Calculated properties

Q: What does r2SCAN with a full core hole give for an O atom (of a hydroxyl; neighbours Zn at 1.90 Å (which has 4 O), Zn at 1.95 Å (4 O), Zn at 2.03 Å (5 O); H at 1.032 Å; 1.03 Å from the defect) at interstitial H (charge +1; as a hydroxyl; nearest metals Zn at 2.3 Å, Zn at 2.4 Å, Zn at 2.5 Å, Ga at 2.6 Å and In at 2.9 Å) in amorphous InGaZnO4 (cooled at 3 K/ps) (remark: such values missed their lab check; a learned potential made the glass; includes a lasting rearrangement of the glass)?
A: The O K-edge onset energy relative to that of the same atom in the defect-free cell is 1.33 eV and the ΔE_centroid (O K-edge XAS, relative to the same atom without the defect) is 1.22 eV.

Task: estimate the r2SCAN with a full core hole result for an O atom (neighbours Ga at 1.87 Å (which has 4 O), Ga at 1.93 Å (4 O), Ga at 1.94 Å (5 O); 2.69 Å from the defect) at an O vacancy (charge +2; the missing O was bonded to 1 In, 2 Ga and 1 Zn; nearest metals Zn at 2.2 Å, Ga at 2.3 Å, Ga at 2.3 Å, In at 2.5 Å and Ga at 3.3 Å) in amorphous 2:3:1 indium-gallium-zinc oxide (remark: such values missed their lab check; a learned potential made the glass; includes a lasting rearrangement of the glass).
Answer: O K-edge onset energy relative to that of the same atom in the defect-free cell -0.62 eV and ΔE_centroid (O K-edge XAS, relative to the same atom without the defect) -0.25 eV

Task: estimate the LAK with a full core hole on r2SCAN geometries result for an O atom (neighbours Zn at 1.97 Å (which has 4 O), In at 2.09 Å (4 O), In at 2.16 Å (6 O), Zn at 2.23 Å (4 O); 2.84 Å from the defect) at an O vacancy (charge 0; the missing O was bonded to 3 In; nearest metals In at 2.0 Å, In at 2.3 Å, In at 2.6 Å, Zn at 3.2 Å and Zn at 3.3 Å) in indium zinc oxide (amorphous, 1 In per 1 Zn) (remark: such values missed their lab check; a learned potential made the glass; it may ionize in a larger cell).
Answer: O K-edge onset energy relative to that of the same atom in the defect-free cell -0.35 eV and ΔE_centroid (O K-edge XAS, relative to the same atom without the defect) 0.01 eV

Task: estimate the r2SCAN with half a core hole result for an O atom (neighbours Ga at 1.86 Å (which has 4 O), Ga at 1.87 Å (5 O), In at 2.05 Å (5 O); 3.35 Å from the defect) at an O vacancy (charge 0; the missing O was bonded to 1 In and 2 Ga; nearest metals Ga at 1.3 Å, Ga at 1.4 Å, In at 2.6 Å, Ga at 3.3 Å and In at 3.7 Å) in indium gallium oxide (amorphous, 1 In per 5 Ga) (remark: such values missed their lab check; a learned potential made the glass).
Answer: O K-edge onset energy relative to that of the same atom in the defect-free cell -0.17 eV and ΔE_centroid (O K-edge XAS, relative to the same atom without the defect) 0.50 eV

Task: estimate the r2SCAN with half a core hole result for an O atom (neighbours Zn at 1.94 Å (which has 3 O), Zn at 1.98 Å (4 O), Zn at 1.98 Å (4 O), In at 2.16 Å (5 O); 3.17 Å from the defect) at an O vacancy (charge +2; the missing O was bonded to 1 In and 2 Zn; nearest metals In at 2.2 Å, Zn at 2.7 Å, Zn at 2.8 Å, Zn at 2.8 Å and Zn at 3.0 Å) in amorphous In-Ga-Zn oxide (In:Ga:Zn = 5:1:6) (remark: such values missed their lab check; a learned potential made the glass; includes a lasting rearrangement of the glass).
Answer: O K-edge onset energy relative to that of the same atom in the defect-free cell 0.04 eV and ΔE_centroid (O K-edge XAS, relative to the same atom without the defect) -0.04 eV

Task: estimate the r2SCAN with half a core hole result for an O atom (neighbours Ga at 1.87 Å (which has 4 O), Zn at 2.00 Å (4 O), In at 2.04 Å (4 O); 2.48 Å from the defect) at an O vacancy (charge +2; the missing O was bonded to 1 In, 1 Ga and 1 Zn; nearest metals In at 2.2 Å, Ga at 2.3 Å, Zn at 2.4 Å, Zn at 3.2 Å and Zn at 3.3 Å) in amorphous 1:1:2 indium-gallium-zinc oxide (remark: such values missed their lab check; a learned potential made the glass).
Answer: O K-edge onset energy relative to that of the same atom in the defect-free cell -1.12 eV and ΔE_centroid (O K-edge XAS, relative to the same atom without the defect) -0.31 eV

Task: estimate the LAK with a full core hole on r2SCAN geometries result for an O atom (neighbours Ga at 1.86 Å (which has 4 O), Ga at 1.86 Å (4 O), Ga at 1.97 Å (4 O); 2.4 Å from the defect) at an O vacancy (charge 0; the missing O was bonded to 3 Ga; nearest metals Ga at 1.4 Å, Ga at 1.6 Å, Ga at 2.0 Å, Ga at 2.8 Å and Zn at 3.1 Å) in amorphous Ga-Zn oxide (Ga:Zn = 5:1) (remark: such values missed their lab check; a learned potential made the glass).
Answer: O K-edge onset energy relative to that of the same atom in the defect-free cell -0.20 eV and ΔE_centroid (O K-edge XAS, relative to the same atom without the defect) -0.12 eV

Task: estimate the r2SCAN with half a core hole result for an O atom (neighbours Zn at 1.96 Å (which has 3 O), Zn at 2.00 Å (4 O), In at 2.16 Å (5 O), In at 2.20 Å (4 O); 2.58 Å from the defect) at an O vacancy (charge 0; the missing O was bonded to 2 In and 1 Zn; nearest metals In at 1.8 Å, Zn at 2.0 Å, In at 2.1 Å, In at 3.5 Å and Ga at 3.5 Å) in amorphous 4:2:3 indium-gallium-zinc oxide (remark: such values missed their lab check; a learned potential made the glass).
Answer: O K-edge onset energy relative to that of the same atom in the defect-free cell 0.11 eV and ΔE_centroid (O K-edge XAS, relative to the same atom without the defect) -0.16 eV